Computed values

Formula & Symmetry & System & Functional & Remark & Result & experiment \\
\hline
Ru5Ni & R32 & - & PBEsol & - & near-Fermi-level density of states (DOS, window half-width ≈ 0.4 eV) 0.974 states/eV per atom & - \\
Hf3O & P6322, #182 & - & HISS & - & near-Fermi-level density of states (DOS, window half-width ≈ 0.4 eV) 0.369 states/eV per atom & - \\
Ta4Ru5Co & C2/m, #12 & - & GAM & - & near-Fermi-level density of states (DOS, window half-width ≈ 0.4 eV) 0.588 states/eV per atom & - \\
Sc3Fe7Ga2 & C2/m, #12 & neutral Fe monovacancy (V(Fe)) (7-fold site), simulation box of 36 atoms & r²SCAN+rVV10 & - & near-Fermi-level density of states (DOS, window half-width ≈ 0.4 eV) 0.644 states/eV per atom; DOS spin polarization near EF -33.90 %; net spin magnetisation per cell 39 μ_B; highest spin magnetic moment among all atomic sites 2.712 μ_B & - \\
Mn2Fe3Ni3 & P4mm, #99 & - & PBEsol & doubtful: the cells may be in different spin or electronic states, so their differences needn't come from the stated change & near-Fermi-level density of states (DOS, window half-width ≈ 0.4 eV) 1.063 states/eV per atom; DOS spin polarization near EF 32.83 %; highest spin magnetic moment among all atomic sites 2.791 μ_B & - \\
Ta3Mo2 & P4/mmm, #123 & neutral O interstitial (O(i)), simulation box of 40 atoms & PBEsol & - & near-Fermi-level density of states (DOS, window half-width ≈ 0.4 eV) 0.742 states/eV per atom & - \\
Sc6Al2O & Fm-3m, #225 & C dopant on an O site (C(O)), 1-in-4 replacement & HSE06 & - & near-Fermi-level density of states (DOS, window half-width ≈ 0.4 eV) 0.771 states/eV per atom & - \\
AuSn2Sb & R-3m & neutral Au-on-Sn antisite, 28-atom cell & PBEsol & - & near-Fermi-level density of states (DOS, window half-width ≈ 0.4 eV) 0.478 states/eV per atom & - \\
VNbCSn & P-3m1, #164 & - & LDA & - & near-Fermi-level density of states (DOS, window half-width ≈ 0.4 eV) 0.632 states/eV per atom & - \\
Ti5Al2CN2 & R-3m, #166 & neutral Ti monovacancy (V(Ti)) (next to 3 C), simulation box of 40 atoms & PBEsol & - & near-Fermi-level density of states (DOS, window half-width ≈ 0.4 eV) 0.553 states/eV per atom & - \\
Pt5PdSe12 & C2/m, #12 & neutral Pt self-interstitial (Pt(i)), simulation box of 36 atoms & LDA & - & near-Fermi-level density of states (DOS, window half-width ≈ 0.4 eV) 0.353 states/eV per atom & - \\
Ti5In3 & P63/mcm, #193 & neutral N interstitial (N(i)), simulation box of 32 atoms & r²SCAN & - & near-Fermi-level density of states (DOS, window half-width ≈ 0.4 eV) 1.036 states/eV per atom & - \\
SnGeSi5C3 & Cm, #8 & - & r²SCAN & - & near-Fermi-level density of states (DOS, window half-width ≈ 0.4 eV) 0.068 states/eV per atom & - \\
cubic perovskite strontium ferrate(IV) & Pm-3m, #221 & - & r²SCAN+rVV10 & - & near-Fermi-level density of states (DOS, window half-width ≈ 0.4 eV) 0.165 states/eV per atom; DOS spin polarization near EF 11.14 %; highest spin magnetic moment among all atomic sites 3.290 μ_B & ordered moment = 2.7 μB (perovskite, for Fe, 77 K, helical spin structure) \\
HfZr2C2N & P3m1, #156 & neutral O interstitial (O(i)), simulation box of 24 atoms & TM & - & near-Fermi-level density of states (DOS, window half-width ≈ 0.4 eV) 0.158 states/eV per atom & - \\
SrRuAgP & P4/nmm & neutral Ru vacancy, 32-atom cell & LAK & - & near-Fermi-level density of states (DOS, window half-width ≈ 0.4 eV) 0.433 states/eV per atom & - \\
epsilon-tricobalt nitride & - & Sb dopant on a Co site (Sb(Co)), 1-in-18 replacement & optB88-vdW & - & near-Fermi-level density of states (DOS, window half-width ≈ 0.4 eV) 1.263 states/eV per atom; DOS spin polarization near EF -38.35 %; net spin magnetisation per cell 11.24 μ_B; highest spin magnetic moment among all atomic sites 1.026 μ_B & - \\
δ-Al3Ni2 & - & Li dopant on a Ni site (Li(Ni)), 1-in-12 replacement & AM05 & - & near-Fermi-level density of states (DOS, window half-width ≈ 0.4 eV) 0.288 states/eV per atom & - \\
A15 V3Sn & Pm-3n, #223 & Mo dopant on a vanadium site (Mo(V)), Mo doping level: 8.33% & BEEF-vdW & - & near-Fermi-level density of states (DOS, window half-width ≈ 0.4 eV) 1.313 states/eV per atom & - \\
Sc5As4Se & Immm, #71 & - & HSE06 & - & near-Fermi-level density of states (DOS, window half-width ≈ 0.4 eV) 0.179 states/eV per atom & - \\
Co3Si & P63/mmc, #194 & As dopant on a Si site (As(Si)), 1-in-6 replacement & optB88-vdW & - & near-Fermi-level density of states (DOS, window half-width ≈ 0.4 eV) 1.286 states/eV per atom & - \\
Mg4IrPtAl2 & P-6m2, #187 & Zn dopant on a Pt site (Zn(Pt)), 1-in-4 replacement & OFR2 & doubtful & near-Fermi-level density of states (DOS, window half-width ≈ 0.4 eV) 0.342 states/eV per atom & - \\
Ba8AuAg3 & R-3m, #166 & neutral Au-on-Ag antisite defect (Au(Ag)), simulation box of 24 atoms & HSE06 & - & near-Fermi-level density of states (DOS, window half-width ≈ 0.4 eV) 0.864 states/eV per atom & - \\
Ba4Ca5 & I4/mmm, #139 & La dopant on a Ba site (La(Ba)), 1-in-12 replacement & HSE06 & - & near-Fermi-level density of states (DOS, window half-width ≈ 0.4 eV) 1.232 states/eV per atom & - \\
spinel Mg2VO4 & - & - & AM05 & - & near-Fermi-level density of states (DOS, window half-width ≈ 0.4 eV) 0.371 states/eV per atom; DOS spin polarization near EF 99.55 %; highest spin magnetic moment among all atomic sites 0.952 μ_B & - \\
Hf2Zr3C2N3 & R3m & F substituting for C (next to 3 Hf and 3 Zr), 1 in 8 & vdW-DF-cx & - & near-Fermi-level density of states (DOS, window half-width ≈ 0.4 eV) 0.285 states/eV per atom & - \\
NpCuPO & P4/nmm, #129 & - & r²SCAN & - & near-Fermi-level density of states (DOS, window half-width ≈ 0.4 eV) 0.725 states/eV per atom; DOS spin polarization near EF 82.49 %; highest spin magnetic moment among all atomic sites 2.853 μ_B & - \\
TiTa5Al2C4 & P-3m1, #164 & Zr dopant on a Ta site (Zr(Ta)) (site 2 of 3), 1-in-20 replacement & HSE06 & - & near-Fermi-level density of states (DOS, window half-width ≈ 0.4 eV) 0.226 states/eV per atom & - \\
NbCoAs & Pnma, #62 & neutral Co-on-Nb antisite defect (Co(Nb)), simulation box of 24 atoms & PBEsol & - & near-Fermi-level density of states (DOS, window half-width ≈ 0.4 eV) 0.781 states/eV per atom; DOS spin polarization near EF -7.21 %; net spin magnetisation per cell 2.184 μ_B; highest spin magnetic moment among all atomic sites 1.080 μ_B & - \\
La3NiSn & P63/mmc & Pb substituting for Sn, 1 in 6 & BEEF-vdW & doubtful: the cells may differ in a second way, such as a distortion that only some of them made, so their differences needn't come from the stated change & near-Fermi-level density of states (DOS, window half-width ≈ 0.4 eV) 1.164 states/eV per atom & - \\
MnAu5Al & P4/mmm, #123 & - & r²SCAN+rVV10 & - & near-Fermi-level density of states (DOS, window half-width ≈ 0.4 eV) 0.300 states/eV per atom; highest spin magnetic moment among all atomic sites 4.494 μ_B & - \\
IrCo6Ni5 & Cmmm, #65 & neutral Co monovacancy (V(Co)) (next to 4 Co, 1 Ir and 7 Ni), simulation box of 36 atoms & N12 & - & near-Fermi-level density of states (DOS, window half-width ≈ 0.4 eV) 1.317 states/eV per atom; DOS spin polarization near EF -52.32 %; net spin magnetisation per cell 38.23 μ_B; highest spin magnetic moment among all atomic sites 1.679 μ_B & - \\